DFT results

compound & space group & case & theory & remark & result \\
\hline
isolated Cu adatom on Ir(110) & - & - & transition-state theory on RPBE with PBEsol's prefactor & the same calculation in r2SCAN+rVV10 missed its lab check on barriers & per-path rate constant for hopping in the direction with the second-lowest barrier at 25 °C 0.00014 s⁻¹; per-path rate constant for hopping in the direction with the second-lowest barrier at 100 °C 0.28 s⁻¹; per-path rate constant for hopping in the direction with the second-lowest barrier at 250 °C 1600 s⁻¹; per-path rate constant for hopping in the direction with the second-lowest barrier at 400 °C 190000 s⁻¹ \\
zb-ZnO:Mg with Mg on 16.7% of cation sites & - & stress-free, one quasi-random Zn40Mg8O48 cell & r²SCAN+rVV10 & - & average AIM (Bader) charge of Zn 1.27 e; average AIM (Bader) charge of Mg 1.73 e; average AIM (Bader) charge of O -1.35 e \\
BH3/m-HfO2(-111) (clean surface) & - & coverage 0.76 per nm², intact & r²SCAN+rVV10 & - & Bader charge on the adsorbate (net, positive for electron loss) 0.09 e; vacuum level shift ΔE_vac due to adsorption 0.19 eV \\
surface reaction NH3_ads → NH2_ads + H_ads on Mo(110) with 4.5 × 10¹⁴ cm⁻² of preadsorbed N(CH3)2 & - & 1.12 nm² cell & harmonic transition-state theory on r²SCAN+rVV10//rev-vdW-DF2 & the same calculation in rev-vdW-DF2 missed its lab check on clean surfaces' barriers; the layer rearranges into a higher form than its reference, and a lower one may exist; the barrier may be too high, as the path starts above the reactants' lowest state & 200 °C forward rate constant, log10(k/s⁻¹) 6.4; 300 °C forward rate constant, log10(k/s⁻¹) 7.4; 400 °C forward rate constant, log10(k/s⁻¹) 8.1; log10 of the backward rate constant in site⁻¹ s⁻¹ at 300 °C and unit coverages -2.8 \\
aqueous-phase Si–N bond cleavage by H2O, aided by ethylenediamine, in the SiN_x model cluster Si(NHSiH3)2(OH)-NHSiH3 & - & 3 further explicit waters, etchant at 1 mol/L, associative path & ωB97M-V/SMD//B3LYP-D4 & this method missed its lab check & electronic energy ΔE of the prereaction complex referenced to the free reactants -53.0 kJ mol⁻¹; ΔE‡_el (separated reactants → TS1, Si-O bond formation) -14.5 kJ mol⁻¹; ΔE_el (separated reactants → INT1 adduct) -21.3 kJ mol⁻¹; electronic energy of the second saddle point (H transfer) relative to the separated-reactant asymptote -20.5 kJ mol⁻¹; ΔE_el(separated reactants → adduct IM2) -41.8 kJ mol⁻¹; electronic energy of the third saddle point (H transfer) relative to the separated-reactant limit -10.7 kJ mol⁻¹ \\
α-alumina & R-3c & Sb-for-Al substitution (SbAl) & DFT-r2SCAN & - & Q_Bader(Sb), q = +2 3.14 e; Q_Bader(Sb), q = 0 2.04 e; Q_Bader(Sb), q = -1 1.40 e; Q_Bader(Sb), q = -2 0.72 e; Q_Bader(Sb), q = -4 -0.63 e \\
MgO (magnesium oxide) & Fm-3m & P-for-Mg substitution (PMg), charge +1, no free-carrier scattering & HSE06 (partly with r²SCAN force constants) + T-matrix and Boltzmann transport & the same calculation in r2SCAN missed its lab check on dopants that give free carriers; the defect's scattering is probably a little low & lattice thermal conductivity at room temperature for a defect concentration of 1 × 10¹⁷ cm⁻³ 54.8 W/(m·K); κ_ph (T = 300 K, n_def = 1 × 10¹⁸ cm⁻³) 54.6 W/(m·K); lattice heat conductivity for 1 × 10¹⁹ defects per cubic centimeter at room temperature 52.5 W/(m·K); κ_latt(300 K) at a defect concentration of 1×10²⁰ cm⁻³ 40.3 W/(m·K); lattice thermal conductivity at room temperature for a defect concentration of 1 × 10²¹ cm⁻³ 20.7 W/(m·K) \\
pristine W(110) & - & NH3 adsorbed on a full inhibitor layer of bis(dimethylamino)dimethylsilane (bound by SiMe2(NMe2)2 → SiC4H12N* + C2H6N*; 1.3 per nm²), 1.48 nm² cell & r²SCAN+rVV10 & - & shortest distance from the molecule's N to the surface's W 2.25 Å; sum of the Bader net atomic charges over the adsorbed molecule 0.05 e \\
COOH* decomposition to CO* + OH* on an Si-terminated IrSi(011) slab with axes labelled so that b < a < c & - & - & optB88-vdW//rev-vdW-DF2 & the same calculation in rev-vdW-DF2 missed its lab check; the saddle is mainly another motion than the bond's breaking & activation energy (E_a) relative to the adsorbed reactant state 0.93 eV \\
reaction of HF(aq) with the low-k SiOCH model cluster SiF3-CH3 that cleaves the Si–C bond & - & no further explicit waters, etchant at 1 mol/L, direct path with no adduct & LC-ωPBE-D3(BJ)/SMD//B3LYP-D4 & this method missed its lab check & ΔG(separated reactants → reactant complex) at 25 °C 22.9 kJ mol⁻¹; Gibbs energy of the transition state relative to the separated reactants (Si-F forms, Si-C breaks and H transfer, 25 °C) 165.3 kJ/mol; G(product complex) − G(separated reactants) at 25 °C -63.9 kJ mol⁻¹ \\
O-site F dopant in a-InGaZnO4 & - & at an O site originally bonded to Ga at 1.84 Å, Ga at 1.88 Å, Zn at 2.03 Å & DFT-r2SCAN & a learned potential made the glass; not checked against measurements; one site in one model; in a larger cell the conduction band may take its electrons; includes a lasting rearrangement of the glass & (+/-) charge transition level below the CBM -1.20 eV \\
γ-TiAl(110) slab with one P-for-Al substitution 5.5 Å from its Al-terminated surface & - & indices of the four-atom cell & rev-vdW-DF2 & this method missed its lab check on pure metals & E_form(P_Al) with respect to PH3(g) − 3/2 H2(g) and solid Al -0.83 eV \\
the reaction CH3CH(C)OH* → CH3CHC* + OH* on Co(0001) & - & - & harmonic transition-state theory on RPBE//rev-vdW-DF2 & - & 200 °C forward rate constant, log10(k/s⁻¹) 5.0; 300 °C forward rate constant, log10(k/s⁻¹) 6.4; 400 °C forward rate constant, log10(k/s⁻¹) 7.5; log10 of the backward rate constant in site⁻¹ s⁻¹ at 300 °C and unit coverages 2.3 \\
fluorite-type PtGa2 & Fm-3m & (110) top surface, current along [1-10], single crystal with fully diffuse surfaces & r²SCAN + a Boltzmann size-effect model & not checked against measurements; its bulk resistivity comes from a calculation that missed its lab check & 295 K resistivity of a square nanowire, 5 nm × 5 nm cross-section 27.6 uOhm cm; 295 K resistivity of a square nanowire, 10 nm × 10 nm cross-section 18.7 uOhm cm; 295 K resistivity of a square nanowire, 20 nm × 20 nm cross-section 14.4 uOhm cm \\
Al-doped, O-deficient anatase TiO2 (2 Al_Ti + 1 V_O in 8 f.u.) & - & lowest arrangement found, (001) film at 0% biaxial strain, space group P-1, the ideal anatase cell's axes a ≤ b, single domain at 0 K and fixed strain & r²SCAN+rVV10 with PBEsol's Born charges and ε∞ & this method missed its lab check; the anatase cell is partly reconstructed & isotropic average of the static dielectric tensor 18.4; zero-frequency dielectric constant for E ⊥ film plane 18.2; total (electronic + ionic) dielectric constant along a 15.8; static ε_r along b 21.2; c-axis static dielectric constant 18.2 \\
4H-SiC(0001) with bilayer-height steps and H termination away from the reaction site & - & reaction SiHCl(g) → SiHCl* (addition to dangling bonds; one Si atom bonds to the bare site) at a bare C atom at a step's edge, a neighbouring C bears H, 2.62 nm² cell & r²SCAN+rVV10 & - & zero-point energy correction to the reaction energy from the separated reactants to the product 0.11 eV \\
adsorbed CH3CH2CH2CH3 on Al/Ir-terminated IrAl(110) & - & - & r²SCAN+rVV10//rev-vdW-DF2 & the same calculation in rev-vdW-DF2 missed its lab check on binding energies & adsorption Gibbs free energy ΔG_ads(T, p) at T = 200 °C and p = 10 Pa, harmonic approximation 0.61 eV; adsorption Gibbs free energy ΔG_ads(T, p) at T = 300 °C and p = 10 Pa, harmonic approximation 0.84 eV; adsorption Gibbs free energy ΔG_ads(T, p) at T = 400 °C and p = 10 Pa, harmonic approximation 1.06 eV \\
Bi-doped m-ZrO2 (P21/c), 18.8 cat% Bi, with 4.69% compensating O vacancies & - & stress-free, one quasi-random Zr26Bi6O61 cell & DFT-r2SCAN & not checked against measurements; a more distorted form of the stress-free polar phase is lower & total energy difference with respect to the polar Pca2_1 polymorph 3.7 meV per formula unit \\
CH2C(C)CH2O* dissociation to CH2C(C)CHO* + H* at the (10-15) surface of ruthenium & - & - & rev-vdW-DF2 & this method missed its lab check & activation energy (E_a) relative to the adsorbed reactant state 0.73 eV \\
SiO2 on the polar faces of GaN & - & Ga atom (bonded to 3 N at 1.85 to 1.87 Å; 2.3 Å from the defect's centre; 1.2 Å into the GaN from the interface at the Ga face (0001) of GaN) at a Ga dangling bond (backed by three N) with added H (charge +2; 1.1 Å into the amorphous SiO2 from the interface at the Ga face (0001) of GaN) in a stack & HSE06 ΔSCF & atoms' shifts narrowly missed their lab check; one small model of the interface; the passivant doesn't stay bonded at the defect; a bond of the stack has broken; the defect has rebonded away from its first site & Ga 2p core-level shift relative to the mean binding energy inside defect-free GaN 1.68 eV \\
β-phase Si3N4 (0001) surface with areal densities of 6.0 NH2/nm² and 6.0 NH/nm² & - & band of the bend of NH bonded to two Si (2 modes per cell) at the reacting site before the step N-H* + Si(nPr)Cl3 → N-Si(nPr)Cl2* + HCl, 1.5 nm² cell & DFT-PBEsol & not checked against measurements & per-cell infrared absorption intensity for light polarized normal to the surface 18 km/mol \\
polar orthorhombic (Pca21) HfO2 with Ti on 6.25% of the cation sites & - & clamped to the polar phase's (111) plane at +2% biaxial strain, in its own lowest orientation, one quasi-random Hf30Ti2O64 cell & DFT-PBEsol & not checked against measurements & shortest lattice parameter of the pseudocubic cell 5.036 Å; b_pc (a_pc ≤ b_pc ≤ c_pc) 5.055 Å; max(a_pc, b_pc, c_pc) 5.280 Å \\
rutile SnO2 & P42/mnm & Nb on Sn's site next to Zn on Sn's site, charge -1, atom: Zn with 6 O at 2.04 to 2.32 Å, part of the defect & r²SCAN ΔSCF & such values missed their lab check, which had only other elements & Zn 2p BE shift referenced to the zinc-on-tin defect with charge -2 0.95 eV; initial-state term of ΔE_B(Zn 2p) (reference: Zn on the Sn site, defect charge -2) 0.98 eV; Zn 2p XPS shift due to final-state effects (referenced to zinc substituting for tin in the -2 charge state) -0.03 eV \\
ZrO2 (polar orthorhombic Pca2₁) doped with Ba on 6.25% of the cation sublattice and charge-balanced by vacancies on 3.12% of O sites & - & (111) film at -2% biaxial strain, one quasi-random Zr30Ba2O62 cell, single domain, axis 1 the long one and 3 along the polarization as counted from fluorite & DFT-PBEsol & not checked against measurements & elastic stiffness constant C11 353 GPa; elastic stiffness constant C22 299 GPa; elastic stiffness constant C33 301 GPa; elastic stiffness constant C23 92 GPa; elastic stiffness constant C13 115 GPa; elastic stiffness constant C12 142 GPa \\
Er-doped, O-deficient anatase TiO2 (2 Er_Ti + 1 V_O in 12 f.u.) & - & lowest arrangement found, stress-free, space group P1 & r²SCAN+rVV10 & not checked against measurements & effective CN of Er atoms 5.8; largest erbium shift from the ideal position 0.23 Å; largest oxygen shift from the ideal position 0.64 Å \\
the gas-phase reaction CH2CHCHCCH2 → CH2CHCHCCH + H & - & - & a collision-limit estimate on r²SCAN-D4//PBE0-D3(BJ) with Lindemann falloff & not checked against measurements & decadic logarithm of the maximum rate coefficient in s⁻¹ at 300 °C in 100 Pa of N2 -13.5 \\
bare Si(100), with buckled dimers (p(2×2)) & - & SnCl4 adsorbed, 1.18 nm² cell & r²SCAN+rVV10 & a lower, reacted state exists & shortest distance from the molecule's Cl to the surface's Si 2.45 Å; adsorption-induced elongation of the molecule's longest-stretched Sn-Cl bond 6 % \\
gas-phase dissociation BEtCl⁻ → BCl⁻ + C2H5 & - & - & ωB97M-V//ωB97X-D3(BJ) & not checked against measurements & energy of dissociation at 0 K 3.43 eV \\
the gas-phase reaction (CH3)2NNH2 → CH3NNH2 + CH3 & - & - & a collision-limit estimate on PBE0-D3(BJ) with Lindemann falloff & not checked against measurements & decadic logarithm of the maximum rate coefficient in s⁻¹ at 300 °C in 100 Pa of N2 -4.6 \\
Mg-doped m-HfO2 (P21/c), 3.12 cat% Mg, with 1.56% compensating O vacancies & - & clamped to the polar phase's (001) plane at -3% biaxial strain, in its own lowest orientation, one quasi-random Hf31MgO63 cell & DFT (LDA) & not checked against measurements & energy relative to the polar orthorhombic Pca2_1 film -36.9 meV per formula unit \\
1T-hafnium disulfide & - & As interstitial (As_{i}), in the growth that favours it most, with chemical potentials relative to the elements of 0 eV for As & r²SCAN+rVV10 with HSE06 band edges & a lower state may be missing; not checked against measurements & formation energy at the VBM for charge state +1 1.47 eV; formation energy at the VBM for charge state -1 4.59 eV \\
ZrN (zirconium nitride) & Fm-3m & Cl trapped at a vacancy of Zr, Cl next to 6 N and 4 Zr, including the vacancy's formation, Cl taken from Cl2 gas, removed Zr referred to the pure element & r²SCAN+rVV10 on rescaled r²SCAN geometries & not checked against measurements & solution energy without ZPE correction 5.44 eV; heat of solution with the ZPE correction calculated in r2SCAN 5.47 eV \\